{"compound": "InGa₂Al₃AsP₅", "space_group": "Cm, #8", "method": "DFT-PBEsol", "density [g/cm³]": 3.637, "mean distance to the nearest neighbour [Å]": 2.382, "lattice constant a [Å]": 14.60, "lattice constant b [Å]": 3.925, "lattice constant c [Å]": 9.352, "β of the conventional cell [°]": 105.7}
{"compound": "W2ReMoS7Se", "space_group": "Pm", "method": "PBE+D3(BJ)", "density [g/cm³]": 7.512, "mean distance to the nearest neighbour [Å]": 2.407, "lattice constant a [Å]": 5.494, "lattice constant b [Å]": 3.154, "lattice constant c [Å]": 12.30, "β of the conventional cell [°]": 98.57}
{"compound": "GeSi₅P₈", "space_group": "Pm, #6", "method": "DFT-PBE", "density [g/cm³]": 2.645, "mean distance to the nearest neighbour [Å]": 2.253, "lattice constant a [Å]": 9.603, "lattice constant b [Å]": 3.605, "lattice constant c [Å]": 9.625, "β of the conventional cell [°]": 119.7}
{"compound": "HfZr₃Si₄Se₂S₂", "space_group": "I4mm, #107", "method": "DFT-PBEsol", "density [g/cm³]": 6.314, "mean distance to the nearest neighbour [Å]": 2.620, "lattice constant a [Å]": 4.998, "lattice constant c [Å]": 16.56, "mean distance from Zr to its 9 nearest neighbours [Å]": 2.760, "mean distance from Hf to its 9 nearest neighbours [Å]": 2.776}
{"compound": "La-Al-Ru compound La₂Al₃Ru", "space_group": "R3̄m, #166", "method": "DFT-PBE", "density [g/cm³]": 6.068, "mean distance to the nearest neighbour [Å]": 2.960, "lattice constant a [Å]": 5.642, "lattice constant c [Å]": 13.69, "mean distance from Ru to its 6 nearest neighbours [Å]": 2.804, "mean distance from Al to its 6 nearest neighbours [Å]": 2.815}
{"compound": "D03 FeCo₃", "method": "DFT-PBE", "density [g/cm³]": 8.593, "mean distance to the nearest neighbour [Å]": 2.444, "lattice constant a [Å]": 5.644, "mean distance from Fe to its 8 nearest neighbours [Å]": 2.444, "mean distance from Co to its 8 nearest neighbours [Å]": 2.444}
{"compound": "Mg3CdS4", "space_group": "Pm-3m", "method": "DFT-PBE", "density [g/cm³]": 3.468, "mean distance to the nearest neighbour [Å]": 2.657, "lattice constant a [Å]": 5.315, "mean distance from Cd to its 6 nearest neighbours [Å]": 2.657, "mean distance from Mg to its 6 nearest neighbours [Å]": 2.657}
{"compound": "InGa3Al4", "space_group": "Pm", "method": "DFT-PBEsol", "density [g/cm³]": 4.985, "mean distance to the nearest neighbour [Å]": 2.818, "lattice constant a [Å]": 5.049, "lattice constant b [Å]": 2.956, "lattice constant c [Å]": 9.907, "β of the conventional cell [°]": 103.3}